{"formula": "the gas-phase dissociative electron attachment e⁻ + SnCl3(hfac) → SnCl2(hfac) + Cl⁻", "case": "hfac: hexafluoroacetylacetonato", "xc": "B2GP-PLYP-D3(BJ)//ωB97X-D3(BJ)", "remark": "not checked against measurements", "E_th (thermochemical, 0 K) [eV]": -0.15}
{"formula": "the gas-phase dissociative ionization e⁻ + TiCl4(NH3) → TiCl3(NH3)⁺ + Cl + 2 e⁻", "xc": "CCSD(T)//ωB97X-D3(BJ)", "remark": "not checked against measurements; some of this molecule's thresholds have a large triples correction", "E_th (thermochemical, 0 K) [eV]": 10.58}
{"formula": "the gas-phase dissociative electron attachment e⁻ + Pt(OH)(acac) → Pt(acac)⁻ + OH", "case": "acac: acetylacetonato", "xc": "B2GP-PLYP-D3(BJ)//ωB97X-D3(BJ)", "remark": "not checked against measurements", "E_th (thermochemical, 0 K) [eV]": 2.43}
{"formula": "gas-phase dissociative ionization e⁻ + YCp2(SH) → YCp(SH)⁺ + Cp + 2 e⁻", "xc": "PBE0-D3(BJ)//ωB97X-D3(BJ)", "remark": "not checked against measurements", "E_th (thermochemical, 0 K) [eV]": 9.97}
{"formula": "the gas-phase dissociative ionization e⁻ + SiCl4(NHMe2) → SiCl3(NHMe2)⁺ + Cl + 2 e⁻", "xc": "CCSD(T)//ωB97X-D3(BJ)", "remark": "not checked against measurements", "E_th (thermochemical, 0 K) [eV]": 9.14}
{"formula": "gas-phase dissociative electron attachment e⁻ + MoO2H(iPr-amd) → MoO2H⁻ + iPr-amd", "case": "iPr-amd: N,N'-diisopropylacetamidinato", "xc": "PBE0-D3(BJ)//ωB97X-D3(BJ)", "remark": "not checked against measurements", "E_th (thermochemical, 0 K) [eV]": 2.36}
{"formula": "gas-phase dissociative ionization e⁻ + Ru(vtms)(CO)4 → Ru(vtms)(CO)3⁺ + CO + 2 e⁻", "case": "vtms: vinyltrimethylsilane", "xc": "ωB97M-V//ωB97X-D3(BJ)", "remark": "not checked against measurements; far from the other functionals", "E_th (thermochemical, 0 K) [eV]": 7.99}
{"formula": "gas-phase dissociative ionization e⁻ + Y(OH)(OiPr)2 → Y(OH)(OiPr) + OiPr⁺ (rearranged) + 2 e⁻", "xc": "ωB97M-V//ωB97X-D3(BJ)", "remark": "not checked against measurements", "E_th (thermochemical, 0 K) [eV]": 10.42}
{"formula": "the gas-phase dissociative electron attachment e⁻ + TeH(NEt2) → TeH + NEt2⁻", "xc": "B2GP-PLYP-D3(BJ)//ωB97X-D3(BJ)", "remark": "not checked against measurements", "E_th (thermochemical, 0 K) [eV]": 0.98}
{"formula": "the gas-phase ion-pair formation e⁻ + RhCp(vtms)(CO) → Rh(vtms)(CO)⁺ (rearranged) + Cp⁻ + e⁻", "case": "vtms: vinyltrimethylsilane", "xc": "r2SCAN-D4//ωB97X-D3(BJ)", "remark": "not checked against measurements", "E_th (thermochemical, 0 K) [eV]": 8.19}
{"formula": "gas-phase dissociative electron attachment e⁻ + Sc(NHMe)3 → Sc(NHMe)2⁻ + NHMe", "xc": "ωB97M-V//ωB97X-D3(BJ)", "remark": "not checked against measurements", "E_th (thermochemical, 0 K) [eV]": 3.36}
{"formula": "gas-phase dissociative ionization e⁻ + VCl3(OtBu) → VCl2(OtBu) + Cl⁺ + 2 e⁻", "xc": "PBE0-D3(BJ)//ωB97X-D3(BJ)", "remark": "not checked against measurements", "E_th (thermochemical, 0 K) [eV]": 16.09}
{"formula": "gas-phase dissociative ionization e⁻ + Nb(vinyl)F4 → NbF4⁺ + C2H3 + 2 e⁻", "xc": "CCSD(T)//ωB97X-D3(BJ)", "remark": "not checked against measurements", "E_th (thermochemical, 0 K) [eV]": 10.97}
{"formula": "the gas-phase ion-pair formation e⁻ + HfF3(NMe2) → HfF3⁻ + NMe2⁺ (rearranged) + e⁻", "xc": "r2SCAN-D4//ωB97X-D3(BJ)", "remark": "not checked against measurements", "E_th (thermochemical, 0 K) [eV]": 8.88}
{"formula": "gas-phase ion-pair formation e⁻ + TiCl3(SMe) → TiCl3⁻ + SMe⁺ (rearranged) + e⁻", "xc": "ωB97M-V//ωB97X-D3(BJ)", "remark": "not checked against measurements; unsure, as CCSD(T) disagrees", "E_th (thermochemical, 0 K) [eV]": 8.10}
{"formula": "gas-phase dissociative electron attachment e⁻ + Ti(allyl)Cl3 → Ti(allyl)Cl2⁻ + Cl", "xc": "CCSD(T)//ωB97X-D3(BJ)", "remark": "not checked against measurements; some of this molecule's thresholds have a large triples correction; a ground state's spin is unsure", "E_th (thermochemical, 0 K) [eV]": 1.99}
{"formula": "gas-phase ion-pair formation e⁻ + AsH(OiPr)2 → As(OiPr)2⁺ + H⁻ + e⁻", "xc": "CCSD(T)//ωB97X-D3(BJ)", "remark": "not checked against measurements", "E_th (thermochemical, 0 K) [eV]": 8.78}
{"formula": "gas-phase ion-pair formation e⁻ + BBr3(NHMe2) → BBr2(NHMe2)⁺ + Br⁻ + e⁻", "xc": "ωB97M-V//ωB97X-D3(BJ)", "remark": "not checked against measurements", "E_th (thermochemical, 0 K) [eV]": 6.15}
{"formula": "gas-phase dissociative electron attachment e⁻ + Pt(C2Me2)(CO)2 → Pt(CO)2⁻ + MeC≡CMe", "case": "C2Me2: 2-butyne", "xc": "PBE0-D3(BJ)//ωB97X-D3(BJ)", "remark": "not checked against measurements", "E_th (thermochemical, 0 K) [eV]": 0.33}
{"formula": "gas-phase dissociative ionization e⁻ + Hf(NMe2)4 → Hf(NMe2)3 + NMe2⁺ (rearranged) + 2 e⁻", "xc": "B2GP-PLYP-D3(BJ)//ωB97X-D3(BJ)", "remark": "not checked against measurements", "E_th (thermochemical, 0 K) [eV]": 9.92}
{"formula": "gas-phase dissociative ionization e⁻ + SbH(tBu)2 → SbH(tBu) + tBu⁺ + 2 e⁻", "xc": "ωB97M-V//ωB97X-D3(BJ)", "remark": "not checked against measurements", "E_th (thermochemical, 0 K) [eV]": 8.64}
{"formula": "gas-phase dissociative ionization e⁻ + Si(NMe2)3(OEt) → Si(NMe2)2(OEt) + NMe2⁺ (rearranged) + 2 e⁻", "xc": "PBE0-D3(BJ)//ωB97X-D3(BJ)", "remark": "not checked against measurements", "E_th (thermochemical, 0 K) [eV]": 9.94}
{"formula": "the gas-phase ion-pair formation e⁻ + YCl2(NEt2) → YCl2⁻ + NEt2⁺ (rearranged) + e⁻", "xc": "ωB97M-V//ωB97X-D3(BJ)", "remark": "not checked against measurements", "E_th (thermochemical, 0 K) [eV]": 7.34}
{"formula": "the gas-phase dissociative ionization e⁻ + AsH2(NMe2) → AsH2 + NMe2⁺ (rearranged) + 2 e⁻", "xc": "B2GP-PLYP-D3(BJ)//ωB97X-D3(BJ)", "remark": "not checked against measurements", "E_th (thermochemical, 0 K) [eV]": 8.02}